First-principles data

At the DFT-r2SCAN level, tetragonal dichromium boride shows a density of states within about 0.2 eV of the Fermi level of 0.754 states/eV per atom. According to DFT-PBEsol, Cu1 Mg1 Zn1 (space group #74) ((001) plane strained biaxially by +0.8%) has a density of states within about 0.2 eV of the Fermi level of 0.243 states/eV per atom, an energy relative to the unstrained cell of 0.870 meV/atom and a mean in-plane stress, positive in tension of 1.296 GPa. According to PBEsol+D3(BJ), Ag2 La1 (space group #74) ((010) plane strained biaxially by +3%) has a density of states within about 0.2 eV of the Fermi level of 0.896 states/eV per atom. At the SCAN level, Heusler LiAg₂In shows a density of states within about 0.2 eV of the Fermi level of 0.267 states/eV per atom and a mean Fermi velocity of 12.97 10⁵ m/s. At the DFT (LDA) level, Hg1 Pb1 Se1 Te1 (space group #160) shows a density of states within about 0.2 eV of the Fermi level of 0.289 states/eV per atom and a mean Fermi velocity of 5.909 10⁵ m/s. According to DFT (LDA), Co2 Ge1 Ni2 Pb1 (space group #156) has a density of states within about 0.2 eV of the Fermi level of 0.926 states/eV per atom. According to TPSS, O4 Ti1 W1 (space group #65) ((010) plane strained biaxially by +1%) has a density of states within about 0.2 eV of the Fermi level of 0.610 states/eV per atom. According to rev-vdW-DF2, Ga2 Se1 Te2 (space group #166) (in the Sb₂SeTe₂ lattice) has a density of states within about 0.2 eV of the Fermi level of 0.535 states/eV per atom. According to DFT-PBE, N2 Ta1 V1 (space group #123) has a density of states within about 0.2 eV of the Fermi level of 0.769 states/eV per atom and a mean Fermi velocity of 4.662 10⁵ m/s. At the optB88-vdW level, Nb1 Te6 Zr2 (space group #12) shows a density of states within about 0.2 eV of the Fermi level of 0.551 states/eV per atom. According to DFT-PBE, Pt2SiGe (space group Pmc21) (+1.5% uniaxial strain along [100], other dimensions held) has a density of states within about 0.2 eV of the Fermi level of 0.249 states/eV per atom, an energy relative to the unstrained cell of 2.183 meV/atom and a uniaxial stress, positive in tension of 3.089 GPa. At the DFT (LDA) level, VTiCN (space group R3m) (-1.5% uniaxial strain along [0001], other dimensions held) shows a density of states within about 0.2 eV of the Fermi level of 0.400 states/eV per atom, a mean Fermi velocity of 4.567 10⁵ m/s, an energy relative to the unstrained cell of 3.843 meV/atom and a uniaxial stress, positive in tension of -9.156 GPa. At the PBE+D3(BJ) level, NbWS2Se2 (space group P-6m2) (at 1.5 GPa) shows a density of states within about 0.2 eV of the Fermi level of 0.481 states/eV per atom. At the DFT-PBE level, ordered Pd₂In₀.₅Ga₀.₅ (space group #187) shows a density of states within about 0.2 eV of the Fermi level of 0.292 states/eV per atom. At the SCAN level, delta-titanium(III) nitride shows a density of states within about 0.2 eV of the Fermi level of 0.405 states/eV per atom and a mean Fermi velocity of 7.353 10⁵ m/s. According to DFT (LDA), Ru3Ni (space group Pmmm) (+1% biaxial strain in the (001) plane) has a density of states within about 0.2 eV of the Fermi level of 1.206 states/eV per atom and a mean Fermi velocity of 3.787 10⁵ m/s.